## Ni2 Pd1 Tl1 [P4/mmm, #123]
r2SCAN results
net magnetization: 0.23 μB per atom